fcc Al(111) under a thin melt-quenched SiO2 layer deposited with about 4 extra O atoms per nm², 42×10¹⁴ atoms/cm² in the layer, 2-sample average, 111 Å² lateral cell | LAK + Boltzmann transport (remark: the same calculation in r2SCAN missed its lab check; a learned potential made the layer) | 1 − p, with p the Fuchs specularity parameter (0 for specular reflection): 0.879 | (ρ − ρ_bulk)·d per surface of a thick film: 8.50 μΩ cm nm
IrAl(110) (CsCl prototype) with randomly placed, subsequently annealed O atoms at an areal density of 7.9 per nm², ensemble average over 2 supercells, each 101 Å² in surface area | r2SCAN + Boltzmann transport (remark: this method missed its lab check on pure metals; a wider cell would probably scatter more) | 1 − p, with p the Fuchs specularity parameter (0 for specular reflection): 0.435 | current-direction-averaged slope of film resistivity versus inverse thickness per surface, thick-film limit: 18.89 μΩ cm nm | surface-scattering contribution to the resistivity–thickness product per surface, thick-film limit, current along [001]: 12.30 μΩ cm nm | surface-scattering contribution to the resistivity–thickness product per surface, thick-film limit, current along [1-10]: 25.25 μΩ cm nm
flat, uncovered (112) face of MoSi2 in the C11b structure, ending in a layer of Si atoms, (Mo) subsurface layer 0.65 Å below the top layer as cut, p(1×1) cell | LAK + Boltzmann transport (remark: the same calculation in r2SCAN missed its lab check on pure metals) | 1 − p, with p the Fuchs specularity parameter (0 for specular reflection): 0.752 | current-direction-averaged slope of film resistivity versus inverse thickness per surface, thick-film limit: 103.27 μΩ cm nm | surface-scattering contribution to the resistivity–thickness product per surface, thick-film limit, current along [11-1]: 183.63 μΩ cm nm | surface-scattering contribution to the resistivity–thickness product per surface, thick-film limit, current along [1-10]: 20.90 μΩ cm nm | degree of diffuse electron scattering 1 - p without relaxation (0 when purely specular): 0.770 | surface-scattering contribution to the resistivity–thickness product per surface, thick-film limit, for fully diffuse scattering (p = 0): 137.41 μΩ cm nm
(11-20) surface of hexagonal close-packed ruthenium with one adsorbed carbon atom per surface cell, in-plane cell area 80 Å² | r2SCAN + Boltzmann transport (remark: this method missed its lab check) | 1 − p, with p the Fuchs specularity parameter (0 for specular reflection): 0.716 | current-direction-averaged slope of film resistivity versus inverse thickness per surface, thick-film limit: 5.51 μΩ cm nm | surface-scattering contribution to the resistivity–thickness product per surface, thick-film limit, current along [0001]: 2.94 μΩ cm nm | surface-scattering contribution to the resistivity–thickness product per surface, thick-film limit, current along [1-100]: 8.09 μΩ cm nm | effective diffuse-scattering area per defect: 7.0 Å² | excess ρ·t over the clean surface for a normalized defect density of 1 nm⁻²: 0.54 μΩ cm nm
H adatom on CsCl-type RuAl(110), one per surface cell, in-plane cell area 101 Å² | PBEsol + Boltzmann transport (remark: the same calculation in r2SCAN missed its lab check on pure metals) | 1 − p, with p the Fuchs specularity parameter (0 for specular reflection): 0.469 | current-direction-averaged slope of film resistivity versus inverse thickness per surface, thick-film limit: 5.10 μΩ cm nm | surface-scattering contribution to the resistivity–thickness product per surface, thick-film limit, current along [001]: 0.79 μΩ cm nm | surface-scattering contribution to the resistivity–thickness product per surface, thick-film limit, current along [1-10]: 9.42 μΩ cm nm | effective diffuse-scattering area per defect: 5.0 Å² | excess ρ·t over the clean surface for a normalized defect density of 1 nm⁻²: 0.54 μΩ cm nm
Si-terminated FeB-type TiSi(100) with a flat, clean surface, cut with its top layer 0.57 Å above the next (Si) layer, primitive surface cell | PBEsol + Boltzmann transport (remark: the same calculation in r2SCAN missed its lab check on pure metals) | 1 − p, with p the Fuchs specularity parameter (0 for specular reflection): 0.310 | current-direction-averaged slope of film resistivity versus inverse thickness per surface, thick-film limit: 16.89 μΩ cm nm | surface-scattering contribution to the resistivity–thickness product per surface, thick-film limit, current along [010]: 18.02 μΩ cm nm | surface-scattering contribution to the resistivity–thickness product per surface, thick-film limit, current along [001]: 15.78 μΩ cm nm | degree of diffuse electron scattering 1 - p without relaxation (0 when purely specular): 0.299 | surface-scattering contribution to the resistivity–thickness product per surface, thick-film limit, for fully diffuse scattering (p = 0): 54.54 μΩ cm nm
C54 TiSi2(001) with one adsorbed O atom per cell, 157 Å² surface cell, with a the shortest axis and c the longest | PBEsol + Boltzmann transport (remark: the same calculation in r2SCAN missed its lab check on pure metals; the bare face reconstructs in this cell) | 1 − p, with p the Fuchs specularity parameter (0 for specular reflection): 0.536 | current-direction-averaged slope of film resistivity versus inverse thickness per surface, thick-film limit: 8.84 μΩ cm nm | surface-scattering contribution to the resistivity–thickness product per surface, thick-film limit, current along [100]: 8.91 μΩ cm nm | surface-scattering contribution to the resistivity–thickness product per surface, thick-film limit, current along [010]: 8.78 μΩ cm nm | effective diffuse-scattering area per defect: 45.6 Å² | excess ρ·t over the clean surface for a normalized defect density of 1 nm⁻²: 7.52 μΩ cm nm
bcc W(100) roughened by 0.25 monolayer of its own atoms on random lattice sites, ensemble average over 2 supercells, each 161 Å² in surface area | PBEsol + Boltzmann transport (remark: the same calculation in r2SCAN missed its lab check; the bare face reconstructs in this cell) | 1 − p, with p the Fuchs specularity parameter (0 for specular reflection): 0.832 | (ρ − ρ_bulk)·d per surface of a thick film: 14.40 μΩ cm nm
ideal flat Si-terminated PdSi(001) surface in the MnP-type phase, free of adsorbates, (Pd) subsurface layer 0.73 Å below the top layer as cut, p(1×1) cell | LAK + Boltzmann transport (remark: the same calculation in r2SCAN missed its lab check on pure metals) | 1 − p, with p the Fuchs specularity parameter (0 for specular reflection): 0.205 | current-direction-averaged slope of film resistivity versus inverse thickness per surface, thick-film limit: 4.08 μΩ cm nm | surface-scattering contribution to the resistivity–thickness product per surface, thick-film limit, current along [010]: 7.01 μΩ cm nm | surface-scattering contribution to the resistivity–thickness product per surface, thick-film limit, current along [100]: 1.16 μΩ cm nm | degree of diffuse electron scattering 1 - p without relaxation (0 when purely specular): 0.206 | surface-scattering contribution to the resistivity–thickness product per surface, thick-film limit, for fully diffuse scattering (p = 0): 19.91 μΩ cm nm
N/NiAl(100) (CsCl type, Al termination, 1 adatom/cell), in-plane cell area 131 Å² | LAK + Boltzmann transport (remark: the same calculation in r2SCAN missed its lab check on pure metals) | 1 − p, with p the Fuchs specularity parameter (0 for specular reflection): 0.393 | (ρ − ρ_bulk)·d per surface of a thick film: 4.44 μΩ cm nm | effective diffuse-scattering area per defect: 48.8 Å² | excess ρ·t over the clean surface for a normalized defect density of 1 nm⁻²: 5.51 μΩ cm nm
fcc Ir(100) under a thin melt-quenched Si3N4 layer, layer of 47 atoms per nm², mean of 2 samples, 118 Å² surface cell | PBEsol + Boltzmann transport (remark: the same calculation in r2SCAN missed its lab check; a learned potential made the layer) | 1 − p, with p the Fuchs specularity parameter (0 for specular reflection): 0.874 | (ρ − ρ_bulk)·d per surface of a thick film: 6.41 μΩ cm nm
fcc Rh(100) with a thin Al2O3 capping layer generated by melt-quench, 52×10¹⁴ atoms/cm² in the layer, 2-sample average, 116 Å² lateral cell | PBEsol + Boltzmann transport (remark: the same calculation in r2SCAN missed its lab check; a learned potential made the layer) | 1 − p, with p the Fuchs specularity parameter (0 for specular reflection): 0.683 | (ρ − ρ_bulk)·d per surface of a thick film: 4.58 μΩ cm nm
Mo/Si-terminated A15 Mo3Si(100) with 8.4 O atoms per nm², deposited at random and annealed, mean of 2 samples, 95 Å² surface cell | LAK + Boltzmann transport (remark: the same calculation in r2SCAN missed its lab check on pure metals) | 1 − p, with p the Fuchs specularity parameter (0 for specular reflection): 0.681 | current-direction-averaged slope of film resistivity versus inverse thickness per surface, thick-film limit: 13.71 μΩ cm nm | surface-induced resistivity increment times thickness, Δρ_s·d, per surface (thick film, transport along the lower-resistivity of two orthogonal surface axes): 12.84 μΩ cm nm | Δρ·d per surface (thick-film limit, current along the higher-resistivity of two orthogonal in-plane axes): 14.60 μΩ cm nm
I4/mmm Pt2Si(112) with a flat, clean surface, 137 Å² surface cell | LAK + Boltzmann transport (remark: the same calculation in r2SCAN missed its lab check on pure metals) | 1 − p, with p the Fuchs specularity parameter (0 for specular reflection): 0.801 | current-direction-averaged slope of film resistivity versus inverse thickness per surface, thick-film limit: 23.99 μΩ cm nm | surface-scattering contribution to the resistivity–thickness product per surface, thick-film limit, current along [11-1]: 20.51 μΩ cm nm | surface-scattering contribution to the resistivity–thickness product per surface, thick-film limit, current along [1-10]: 27.45 μΩ cm nm | degree of diffuse electron scattering 1 - p without relaxation (0 when purely specular): 0.801 | surface-scattering contribution to the resistivity–thickness product per surface, thick-film limit, for fully diffuse scattering (p = 0): 29.96 μΩ cm nm
thin melt-and-quench SiC overlayer on the (100) surface of bcc Mo, 44×10¹⁴ atoms/cm² in the layer, 2-sample average, 159 Å² lateral cell | LAK + Boltzmann transport (remark: the same calculation in r2SCAN missed its lab check; a learned potential made the layer; the bare face reconstructs in this cell) | 1 − p, with p the Fuchs specularity parameter (0 for specular reflection): 0.600 | (ρ − ρ_bulk)·d per surface of a thick film: 8.07 μΩ cm nm
MnP-type PtSi(010) surface with a 0.5 ML homoepitaxial adlayer of randomly occupied lattice sites, ensemble average over 2 supercells, each 134 Å² in surface area | LAK + Boltzmann transport (remark: the same calculation in r2SCAN missed its lab check on pure metals) | 1 − p, with p the Fuchs specularity parameter (0 for specular reflection): 0.856 | current-direction-averaged slope of film resistivity versus inverse thickness per surface, thick-film limit: 24.53 μΩ cm nm | surface-scattering contribution to the resistivity–thickness product per surface, thick-film limit, current along [100]: 23.79 μΩ cm nm | surface-scattering contribution to the resistivity–thickness product per surface, thick-film limit, current along [001]: 25.28 μΩ cm nm
fcc iridium (310) with a clean, smooth surface, primitive in-plane cell | PBEsol + SOC + Boltzmann transport (remark: the same calculation in r2SCAN missed its lab check) | 1 − p, with p the Fuchs specularity parameter (0 for specular reflection): 0.799 | current-direction-averaged slope of film resistivity versus inverse thickness per surface, thick-film limit: 6.21 μΩ cm nm | surface-scattering contribution to the resistivity–thickness product per surface, thick-film limit, current along [001]: 6.08 μΩ cm nm | surface-scattering contribution to the resistivity–thickness product per surface, thick-film limit, current along [1-30]: 6.34 μΩ cm nm | degree of diffuse electron scattering 1 - p without relaxation (0 when purely specular): 0.786 | surface-scattering contribution to the resistivity–thickness product per surface, thick-film limit, for fully diffuse scattering (p = 0): 7.78 μΩ cm nm
ideal flat Lu-terminated LuSi(010) surface in the CrB-type phase, free of adsorbates, (Si) subsurface layer 0.63 Å below the top layer as cut, p(1×1) cell | r2SCAN + Boltzmann transport (remark: this method missed its lab check on pure metals) | 1 − p, with p the Fuchs specularity parameter (0 for specular reflection): 0.058 | current-direction-averaged slope of film resistivity versus inverse thickness per surface, thick-film limit: 2.41 μΩ cm nm | surface-scattering contribution to the resistivity–thickness product per surface, thick-film limit, current along [001]: 1.34 μΩ cm nm | surface-scattering contribution to the resistivity–thickness product per surface, thick-film limit, current along [100]: 3.49 μΩ cm nm | degree of diffuse electron scattering 1 - p without relaxation (0 when purely specular): 0.053 | surface-scattering contribution to the resistivity–thickness product per surface, thick-film limit, for fully diffuse scattering (p = 0): 41.29 μΩ cm nm
NiSi(010) (MnP prototype) with randomly placed, subsequently annealed O atoms at an areal density of 4.4 per nm², ensemble average over 2 supercells, each 114 Å² in surface area | LAK + Boltzmann transport (remark: the same calculation in r2SCAN missed its lab check on pure metals) | 1 − p, with p the Fuchs specularity parameter (0 for specular reflection): 0.870 | current-direction-averaged slope of film resistivity versus inverse thickness per surface, thick-film limit: 18.92 μΩ cm nm | surface-scattering contribution to the resistivity–thickness product per surface, thick-film limit, current along [100]: 15.36 μΩ cm nm | surface-scattering contribution to the resistivity–thickness product per surface, thick-film limit, current along [001]: 22.48 μΩ cm nm
Pd/Si-terminated Fe2P-type Pd2Si(0001) roughened by a half-monolayer strip of its own atoms between two straight steps, cut with its top layer 1.75 Å above the next (Pd/Si) layer, termination variant 1, steps about 11.2 Å apart, 145 Å² surface cell | r2SCAN + Boltzmann transport (remark: this method missed its lab check on pure metals) | 1 − p, with p the Fuchs specularity parameter (0 for specular reflection): 0.583 | current-direction-averaged slope of film resistivity versus inverse thickness per surface, thick-film limit: 29.07 μΩ cm nm | excess resistivity–thickness product per surface in the thick-film limit, with current along the [11-20] step edges: 19.56 μΩ cm nm | surface-scattering resistivity × thickness per surface of a thick film, for transport across the steps along [1-100]: 38.32 μΩ cm nm
CsCl-type RhAl(110) under a thin melt-quenched Al2O3 layer, layer of 50 atoms per nm², mean of 2 samples, 100 Å² surface cell | r2SCAN + Boltzmann transport (remark: this method missed its lab check on pure metals; a learned potential made the layer; a wider cell would probably scatter more) | 1 − p, with p the Fuchs specularity parameter (0 for specular reflection): 0.355 | current-direction-averaged slope of film resistivity versus inverse thickness per surface, thick-film limit: 10.06 μΩ cm nm | surface-scattering contribution to the resistivity–thickness product per surface, thick-film limit, current along [001]: 11.96 μΩ cm nm | surface-scattering contribution to the resistivity–thickness product per surface, thick-film limit, current along [1-10]: 8.19 μΩ cm nm
bcc Mo(211) under a thin melt-quenched SiO2 layer deposited with about 4 extra O atoms per nm², 43×10¹⁴ atoms/cm² in the layer, 2-sample average, 146 Å² lateral cell | PBEsol + Boltzmann transport (remark: the same calculation in r2SCAN missed its lab check; a learned potential made the layer) | 1 − p, with p the Fuchs specularity parameter (0 for specular reflection): 0.754 | current-direction-averaged slope of film resistivity versus inverse thickness per surface, thick-film limit: 8.40 μΩ cm nm | surface-scattering contribution to the resistivity–thickness product per surface, thick-film limit, current along [1-1-1]: 7.54 μΩ cm nm | surface-scattering contribution to the resistivity–thickness product per surface, thick-film limit, current along [01-1]: 9.25 μΩ cm nm
P-3m1 Pt2Al3(01-12) under a thin melt-quenched SiO2 layer, 40×10¹⁴ atoms/cm² in the layer, 2-sample average, 151 Å² lateral cell | LAK + Boltzmann transport (remark: the same calculation in r2SCAN missed its lab check on pure metals; a learned potential made the layer) | 1 − p, with p the Fuchs specularity parameter (0 for specular reflection): 0.891 | current-direction-averaged slope of film resistivity versus inverse thickness per surface, thick-film limit: 25.95 μΩ cm nm | surface-scattering contribution to the resistivity–thickness product per surface, thick-film limit, current along [2-1-10]: 21.39 μΩ cm nm | surface-scattering contribution to the resistivity–thickness product per surface, thick-film limit, current along [01-1-1]: 30.50 μΩ cm nm
fluorite CoSi2(211) with a flat, clean surface, primitive in-plane cell | LAK + Boltzmann transport (remark: the same calculation in r2SCAN missed its lab check on pure metals) | 1 − p, with p the Fuchs specularity parameter (0 for specular reflection): 0.461 | current-direction-averaged slope of film resistivity versus inverse thickness per surface, thick-film limit: 8.37 μΩ cm nm | surface-scattering contribution to the resistivity–thickness product per surface, thick-film limit, current along [01-1]: 5.39 μΩ cm nm | surface-scattering contribution to the resistivity–thickness product per surface, thick-film limit, current along [1-1-1]: 11.32 μΩ cm nm | degree of diffuse electron scattering 1 - p without relaxation (0 when purely specular): 0.507 | surface-scattering contribution to the resistivity–thickness product per surface, thick-film limit, for fully diffuse scattering (p = 0): 18.16 μΩ cm nm
fluorite AuAl2(110) with a flat, clean surface, primitive in-plane cell | LAK + Boltzmann transport (remark: the same calculation in r2SCAN missed its lab check on pure metals; the bare face reconstructs in a wider cell) | 1 − p, with p the Fuchs specularity parameter (0 for specular reflection): 0.228 | current-direction-averaged slope of film resistivity versus inverse thickness per surface, thick-film limit: 4.05 μΩ cm nm | surface-scattering contribution to the resistivity–thickness product per surface, thick-film limit, current along [1-10]: 2.76 μΩ cm nm | surface-scattering contribution to the resistivity–thickness product per surface, thick-film limit, current along [001]: 5.34 μΩ cm nm | degree of diffuse electron scattering 1 - p without relaxation (0 when purely specular): 0.213 | surface-scattering contribution to the resistivity–thickness product per surface, thick-film limit, for fully diffuse scattering (p = 0): 17.77 μΩ cm nm
CsCl-type RuSi(110) roughened by a half-monolayer strip of its own atoms between two straight steps, terraces ~12.4 Å wide, 72 Å² lateral cell | PBEsol + Boltzmann transport (remark: the same calculation in r2SCAN missed its lab check on pure metals) | 1 − p, with p the Fuchs specularity parameter (0 for specular reflection): 0.462 | current-direction-averaged slope of film resistivity versus inverse thickness per surface, thick-film limit: 14.33 μΩ cm nm | excess resistivity–thickness product per surface in the thick-film limit, with current along the [001] step edges: 8.54 μΩ cm nm | surface-scattering resistivity × thickness per surface of a thick film, for transport across the steps along [1-10]: 19.99 μΩ cm nm
D513 Cu2Al3(11-20) with one adsorbed Cl atom per cell, 142 Å² surface cell | LAK + Boltzmann transport (remark: the same calculation in r2SCAN missed its lab check on pure metals; a wider cell would probably scatter more) | 1 − p, with p the Fuchs specularity parameter (0 for specular reflection): 0.430 | current-direction-averaged slope of film resistivity versus inverse thickness per surface, thick-film limit: 12.22 μΩ cm nm | surface-scattering contribution to the resistivity–thickness product per surface, thick-film limit, current along [0001]: 15.89 μΩ cm nm | surface-scattering contribution to the resistivity–thickness product per surface, thick-film limit, current along [1-100]: 8.49 μΩ cm nm | effective diffuse-scattering area per defect: 15.1 Å² | excess ρ·t over the clean surface for a normalized defect density of 1 nm⁻²: 4.29 μΩ cm nm
Al-terminated θ-CuAl2(110) surface with one Cl adatom per supercell, cut with its top layer 1.35 Å above the next (Al) layer, termination variant 1, 163 Å² surface cell | PBEsol + Boltzmann transport (remark: the same calculation in r2SCAN missed its lab check on pure metals) | 1 − p, with p the Fuchs specularity parameter (0 for specular reflection): 0.468 | current-direction-averaged slope of film resistivity versus inverse thickness per surface, thick-film limit: 5.85 μΩ cm nm | surface-scattering contribution to the resistivity–thickness product per surface, thick-film limit, current along [001]: 5.06 μΩ cm nm | surface-scattering contribution to the resistivity–thickness product per surface, thick-film limit, current along [1-10]: 6.64 μΩ cm nm | effective diffuse-scattering area per defect: 14.9 Å² | excess ρ·t over the clean surface for a normalized defect density of 1 nm⁻²: 1.86 μΩ cm nm
face-centered cubic Al(100) with a 0.5 ML homoepitaxial adlayer of randomly occupied lattice sites, ensemble average over 2 supercells, each 128 Å² in surface area | LAK + Boltzmann transport (remark: the same calculation in r2SCAN missed its lab check) | 1 − p, with p the Fuchs specularity parameter (0 for specular reflection): 0.680 | (ρ − ρ_bulk)·d per surface of a thick film: 7.87 μΩ cm nm
Si-terminated fluorite NiSi2(111) with one surface Si vacancy per cell, cut leaving the top layer 0.78 Å over a (Ni) layer, lateral cell area 151 Å² | PBEsol + Boltzmann transport (remark: the same calculation in r2SCAN missed its lab check on pure metals) | 1 − p, with p the Fuchs specularity parameter (0 for specular reflection): 0.581 | (ρ − ρ_bulk)·d per surface of a thick film: 16.45 μΩ cm nm | effective diffuse-scattering area per defect: 12.5 Å² | excess ρ·t over the clean surface for a normalized defect density of 1 nm⁻²: 3.55 μΩ cm nm
bcc Mo(211) under a thin melt-quenched MoO2 layer, layer of 41 atoms per nm², mean of 2 samples, 146 Å² surface cell | r2SCAN + Boltzmann transport (remark: this method missed its lab check; a learned potential made the layer; a lower electronic state was found but not used) | 1 − p, with p the Fuchs specularity parameter (0 for specular reflection): 0.690 | current-direction-averaged slope of film resistivity versus inverse thickness per surface, thick-film limit: 7.92 μΩ cm nm | surface-scattering contribution to the resistivity–thickness product per surface, thick-film limit, current along [1-1-1]: 6.58 μΩ cm nm | surface-scattering contribution to the resistivity–thickness product per surface, thick-film limit, current along [01-1]: 9.25 μΩ cm nm
D022 Al3Hf(112) with one adsorbed Cl atom per cell, 116 Å² surface cell | LAK + Boltzmann transport (remark: the same calculation in r2SCAN missed its lab check on pure metals) | 1 − p, with p the Fuchs specularity parameter (0 for specular reflection): 0.863 | current-direction-averaged slope of film resistivity versus inverse thickness per surface, thick-film limit: 22.82 μΩ cm nm | surface-scattering contribution to the resistivity–thickness product per surface, thick-film limit, current along [11-1]: 27.34 μΩ cm nm | surface-scattering contribution to the resistivity–thickness product per surface, thick-film limit, current along [1-10]: 18.31 μΩ cm nm | effective diffuse-scattering area per defect: 16.9 Å² | excess ρ·t over the clean surface for a normalized defect density of 1 nm⁻²: 4.48 μΩ cm nm